Computed values

non-crystalline Si<sub>3</sub>N<sub>4</sub> with 4.3 surface NH<sub>2</sub> and 4.3 surface NH per square nanometer, reaction Mo(CO)6 → Mo(CO)5* + CO at a full inhibitor layer of trichloro(propyl)silane (bound by Si(nPr)Cl3 + H* → SiC3H7Cl2* + HCl; 2.6 per nm²), 1.16 nm² supercell / r2SCAN+rVV10 (remark: not checked against measurements; its edge-sharing tetrahedra may be unusually reactive; one patch of a glass that a learned potential made; the slab has a lower form) / E<sub>TS</sub> relative to the separated reactants: 1.78 eV / activation barrier relative to the adsorbed state: 2.38 eV / TS energy on the inhibited surface relative to that on the uninhibited surface, each at its best site: 1.24 eV / reaction energy to the adsorbed products, relative to the separated reactants: 1.07 eV / overall energy change of reaction from isolated reactants to isolated products: 1.09 eV